Compound; Space group; System; Theory; Remark; Result
Y3CuO; Cmcm, no. 63; neutral yttrium-on-copper antisite (Y_{Cu}), 30 atoms per supercell; HSEsol; -; DOS near EF (about ±0.4 eV) 0.604 states/eV per atom
beta-GaN; -; neutral gallium-site vacancy (V_{Ga}), Ga-rich case, periodic cell with 32 atoms; DFT-PBEsol; -; energy of formation 7.49 eV
MgRuO4; -; (001) film, about 10 Å thick (on the ordered crystal's own axes), with S for the outermost O; DFT-r2SCAN; doubtful: the cells may be in different spin or electronic states, so their differences needn't come from the stated change; DOS near EF (about ±0.2 eV) 0.176 states/eV per atom
Heusler Co2MnGa; Fm-3m, no. 225; palladium-on-cobalt substitution (Pd_{Co}), on 1 of 16 sublattice sites; DFT-PBEsol; -; "length of lattice vector a 5.667 Å; average bond length at the dopant site (8 nearest neighbors) 2.522 Å; change in cell volume per atom 1.777 %"
CuHg2GaTe4; I-42m, no. 121; nickel-on-copper substitution (Ni_{Cu}), on 1 of 4 sublattice sites; MS0; doubtful: it includes the strain energy of another functional's geometry; substitution energy 0.29 eV
La2Pd2SiGe3; Amm2, no. 38; -; DFT-r2SCAN; -; mean separation ⟨d⟩ between silicon and its 3 closest neighbors 2.463 Å
ordered CaMg1.5Zn0.5; P6_3/mmc, no. 194; -; DFT-r2SCAN; -; E_form -0.15 eV/atom
Ba3SrCa2Tc2O12; P-4; -; SevenNet-0 (machine-learned potential); -; E_form -2.46 eV/atom
Rb2NiSb2; Cmcm, no. 63; (100) face, 14.7-Å-thick slab; DFT-HSE06; doubtful: it includes the strain energy of another functional's geometry; specific surface energy 0.20 J m⁻²
FePt2; I4/mmm, no. 139; (001) face, 17.0-Å-thick slab; DFT-PBEsol; -; "mean nearest-neighbour (NN) spacing 2.607 Å; slab thickness d between the centres of the outermost atoms 14.78 Å; minimum interatomic distance 2.583 Å"
Ag4Zn5; I4/mmm; (100) surface, 4.1 Å film; PET-OMat-S (machine-learned potential); -; specific surface energy 0.83 J m⁻²
SrCaNi4Sn2; P-6m2, no. 187; antimony-on-tin substitution (Sb_{Sn}), on 1 of 8 sublattice sites; vdW-DF-cx; -; DOS near EF (about ±0.4 eV) 0.661 states/eV per atom
WPt5; R32, no. 155; (10-10) face, 6.9-Å-thick slab; DFT-PBEsol; -; specific surface energy 2.49 J m⁻²
InB4Sb5; Cm, no. 8; neutral lithium in an interstitial position (Li_{i}), 30 atoms per supercell; DFT-HSE06; -; DOS near EF (about ±0.4 eV) 0.158 states/eV per atom
Al2NP; Cm, no. 8; -; DFT-PBEsol; -; E_form -0.81 eV/atom
UPdSb2; P4/nmm; neutral Pd interstitial, 32-atom cell, from the pure elements; MACE-MPA-0 (machine-learned potential); -; energy of formation 0.42 eV